Calculated properties

Within LDA, an O_{i}× center in YIn7 (Fm-3m) (32-atom cell, Y-rich) (remark: doubtful: it includes the strain energy of another functional's geometry) is found to have a ΔEf of -3.14 eV.
A Bi_{Sr}× center (next to 6 Te) in Sr4BiTe3 (Pm-3m) (32-atom cell, from the pure elements) was studied in MACE-MPA-0 (machine-learned potential), where its ΔEf equals 3.13 eV.
Within rev-vdW-DF2, a v_{Rh}× center in Ta3V3Rh2 (R32) (32-atom cell, from the pure elements) (remark: doubtful: it includes the strain energy of another functional's geometry) is found to have a ΔEf of 4.79 eV.
Within PET-OMAD-S (machine-learned potential), a V_{Te}× center (next to 4 Zn) in CdHg3Zn4Te8 (Pmm2) (32-atom cell, from the pure elements) is found to have a ΔEf of 3.11 eV.
Within r2SCAN+D4, a Ba_{i}× center in Ba5Sr4Ca4 (P-1) (26-atom cell, from the pure elements) (remark: doubtful: it includes the strain energy of another functional's geometry) is found to have a ΔEf of 0.72 eV.
Within PBEsol, a V_{In}× center in Mg3NiIn3Ge2 (P31m) (27-atom cell, from the pure elements) (remark: doubtful) is found to have a ΔEf of 0.86 eV.
A V_{As}× center (next to 4 Sc and 2 Ti) in Sc4TiAs5 (I4/m) (40-atom cell, from the pure elements) was studied in N12 (remark: doubtful: it includes the strain energy of another functional's geometry), where its ΔEf equals 2.76 eV.
Within HSE06, a V_{Al}× center (9-fold site) in Ca3Al4Sn2 (P31m) (54-atom cell, from the pure elements) (remark: doubtful: it includes the strain energy of another functional's geometry) is found to have a ΔEf of 1.02 eV.
A V_{Si}× center in Sc4Ga3Si (Pmm2) (32-atom cell, from the pure elements) was studied in HSE06 (remark: doubtful: it includes the strain energy of another functional's geometry), where its ΔEf equals 2.86 eV.
A Ge_{V}× center (6-fold site) in V5GaGe2 (C2/c) (32-atom cell, from the pure elements) was studied in SevenNet-l3i5 (machine-learned potential), where its ΔEf equals 0.96 eV.
A Te_{i}× center in Ba2Bi2O2Te3 (C2/m) (27-atom cell, from the pure elements) was studied in r2SCAN, where its ΔEf equals 2.12 eV.
A V_{F}× center in sodium hexafluorostannate (P-31m) (27-atom cell, from the pure elements) was studied in r2SCAN, where its ΔEf equals 5.16 eV.